Computed values

We ran PET-MAD-S 1.6 (machine-learned potential) on Ti2NbN3 (Immm) (-3% biaxial strain in the (010) plane) and found that its strain energy Es is 39.43 meV atom⁻¹ and its half-trace of the in-plane stress tensor (compression negative) is -22.89 GPa.
When ordered Ga₀.₇₅Al₀.₂₅P₀.₂₅As₀.₇₅ (Pmm2) (-1.5% strain applied along the [100] axis) is calculated with PBEsol+D3(BJ), the strain energy Es is 1.856 meV atom⁻¹ and the uniaxial normal stress (compression negative) is -1.819 GPa.
When Pb₃CdTe₄ (R3̄m) (-2.4% isotropic strain within the (0001) plane) is calculated with GGA-PBEsol, the strain energy Es is 7.413 meV atom⁻¹ and the half-trace of the in-plane stress tensor (compression negative) is -1.596 GPa.
When W₄Mo₃ (I4/mmm) (+2% strain applied along the [110] axis) is calculated with GGA-PBEsol, the strain energy Es is 7.194 meV atom⁻¹ and the uniaxial normal stress (compression negative) is 7.443 GPa.
We ran PET-OMat-S (machine-learned potential) on KIn₂TiCl₆ (R3) (-3% strain applied along the [11̄00] axis) and found that its strain energy Es is 0.516 meV atom⁻¹ and its uniaxial normal stress (compression negative) is -0.193 GPa.
When ordered In₀.₅Al₀.₂₅Ga₀.₂₅Se (P1) (+0.8% isotropic strain within the (010) plane) is calculated with PET-OMAD-S (machine-learned potential), the strain energy Es is 0.462 meV atom⁻¹ and the half-trace of the in-plane stress tensor (compression negative) is 0.360 GPa.
We ran GGA-PBEsol on BeZnHg3Te5 (Pm) (-3% biaxial strain in the (001) plane, other dimensions held) and found that its strain energy Es is 18.60 meV atom⁻¹ and its half-trace of the in-plane stress tensor (compression negative) is -3.399 GPa.
We ran PET-MAD-S 1.6 (machine-learned potential) on B2 rhodium aluminide (Pm3̄m) (+2% isotropic strain within the (110) plane) and found that its strain energy Es is 11.05 meV atom⁻¹ and its half-trace of the in-plane stress tensor (compression negative) is 6.403 GPa.
When aluminum diboride (P6/mmm) (+1% strain applied along the [11̄00] axis) is calculated with PET-OMat-S (machine-learned potential), the strain energy Es is 1.368 meV atom⁻¹ and the uniaxial normal stress (compression negative) is 5.089 GPa.
We ran GGA-PBEsol on Hf2MoWO10 (Pm) (+1% biaxial strain in the (001) plane, other dimensions held) and found that its strain energy Es is 2.884 meV atom⁻¹ and its half-trace of the in-plane stress tensor (compression negative) is 3.986 GPa.
We ran GGA-PBEsol on Na₂ThSb₂ (P3̄m1) (shear strain of +0.75% between the [11̄00] and [112̄0] directions) and found that its strain energy Es is 0.123 meV atom⁻¹ and its shear stress is 0.171 GPa.
When C16H10HgN4S4 (C2) (-2.4% biaxial strain in the (001) plane, other dimensions held) is calculated with r2SCAN+D3(BJ), the strain energy Es is 1.319 meV atom⁻¹ and the half-trace of the in-plane stress tensor (compression negative) is -0.792 GPa.
We ran SevenNet-l3i5 (machine-learned potential) on UFeS₃ (Cmcm) (+2.4% axial strain along [001] at fixed cross-section) and found that its strain energy Es is 5.617 meV atom⁻¹ and its uniaxial normal stress (compression negative) is 4.239 GPa.
We ran PET-OMat-S (machine-learned potential) on AgCuAu2Sn2 (Immm) (+1% uniaxial strain along [100]) and found that its strain energy Es is 0.267 meV atom⁻¹ and its uniaxial normal stress (compression negative) is 0.459 GPa.
We ran PET-MAD-S 1.6 (machine-learned potential) on HfTiGe (P6̄2m) (+1% strain applied along the [112̄0] axis) and found that its strain energy Es is 0.922 meV atom⁻¹ and its uniaxial normal stress (compression negative) is 1.616 GPa.
We ran GGA-PBEsol on YGe2TaO8 (I-4m2) (+1.5% uniaxial strain along [001]) and found that its strain energy Es is 2.969 meV atom⁻¹ and its uniaxial normal stress (compression negative) is 5.390 GPa.
We ran GGA-PBEsol on strontium orthovanadate (R3̄m) (+3% biaxial (0001) strain at constant perpendicular cell length) and found that its strain energy Es is 11.68 meV atom⁻¹ and its half-trace of the in-plane stress tensor (compression negative) is 4.509 GPa.
We ran PET-OMat-S (machine-learned potential) on Ni3Cu5 (P4mm) (+2% uniaxial strain along [110]) and found that its strain energy Es is 2.238 meV atom⁻¹ and its uniaxial normal stress (compression negative) is 2.997 GPa.
When TaAsP (P2/c) (+1.6% axial strain along [010] at fixed cross-section) is calculated with r²SCAN, the strain energy Es is 3.405 meV atom⁻¹ and the uniaxial normal stress (compression negative) is 4.092 GPa.
We ran MACE-MPA-0 (machine-learned potential) on Ti6CrSb2 (Amm2) (+1% uniaxial strain along [001]) (remark: doubtful: it relaxed to a cell whose proportions differ from the given one's by over 8%) and found that its strain energy Es is 0.524 meV atom⁻¹ and its uniaxial normal stress (compression negative) is 0.949 GPa.
We ran PET-OMat-S (machine-learned potential) on NbRuCoPt (Pmmm) (+3% isotropic strain within the (001) plane) and found that its strain energy Es is 27.74 meV atom⁻¹ and its half-trace of the in-plane stress tensor (compression negative) is 9.574 GPa.
When In₃AlNAs₃ (P3m1) (+2.4% isotropic strain within the (0001) plane) is calculated with TM, the strain energy Es is 9.641 meV atom⁻¹ and the half-trace of the in-plane stress tensor (compression negative) is 2.780 GPa.
We ran vdW-DF3-opt1 on vacancy-ordered double perovskite caesium hexachloroplatinate (Fm3̄m) (-0.8% strain applied along the [110] axis) and found that its strain energy Es is 0.227 meV atom⁻¹ and its uniaxial normal stress (compression negative) is -0.220 GPa.
We ran r²SCAN on Ga₃NAs₂ (I4̄m2) (+1.6% isotropic strain within the (001) plane) and found that its strain energy Es is 4.579 meV atom⁻¹ and its half-trace of the in-plane stress tensor (compression negative) is 2.423 GPa.
We ran PET-OMat-S (machine-learned potential) on theta-TaN (P-6m2) (+6.75% shear strain between [1-100] and [11-20]) and found that its strain energy Es is 34.79 meV atom⁻¹ and its shear stress is 15.01 GPa.
When Sc₄SbS₂ (Cmcm) (-1.5% isotropic strain within the (001) plane) is calculated with PET-OMAD-S (machine-learned potential), the strain energy Es is 3.961 meV atom⁻¹ and the half-trace of the in-plane stress tensor (compression negative) is -2.158 GPa.
We ran SevenNet-0 (machine-learned potential) on Zn5Ir6Al (Immm) (-1% uniaxial strain along [100]) and found that its strain energy Es is 0.494 meV atom⁻¹ and its uniaxial normal stress (compression negative) is -1.109 GPa.
When rocksaline MgMoN₂ (+1% strain applied along the [112̄0] axis) is calculated with CHGNet 0.3.0+D3(BJ) (machine-learned potential), the strain energy Es is 0.601 meV atom⁻¹ and the uniaxial normal stress (compression negative) is 1.949 GPa.
We ran PET-OMAD-S (machine-learned potential) on Pd₃In (Pm3̄m) (+3.6% biaxial (110) strain at constant perpendicular cell length) and found that its strain energy Es is 39.82 meV atom⁻¹ and its half-trace of the in-plane stress tensor (compression negative) is 10.28 GPa.
When Ti₂Cu₃ (P4/nmm) (shear strain of +2.25% between the [100] and [001] directions) is calculated with SevenNet-l3i5 (machine-learned potential), the strain energy Es is 1.231 meV atom⁻¹ and the shear stress is 1.266 GPa.
We ran MACE-MPA-0 (machine-learned potential) on InS (Pnnm) (+3.38% shear strain between [010] and [100]) and found that its strain energy Es is 1.891 meV atom⁻¹ and its shear stress is 0.718 GPa.
We ran MACE-MPA-0 (machine-learned potential) on orthorhombic tungsten diphosphide (shear strain of +2.25% between the [001] and [100] directions) and found that its strain energy Es is 3.413 meV atom⁻¹ and its shear stress is 3.312 GPa.